DFT results

r²SCAN predicts that VMn2Co3Ge2Si [Amm2] has a mean atomic volume of 12.7 Å3/atom. r²SCAN gives Zr2BeB3 (zirconium beryllium boride) [P6/mmm] a mean atomic volume of 11.0 Å3/atom. r²SCAN gives TlAlTe2 [I4/mcm] a mean atomic volume of 32.0 Å3/atom. r²SCAN predicts that the Os-Ga compound OsGa2 [I4/mmm] has a mean atomic volume of 14.1 Å3/atom.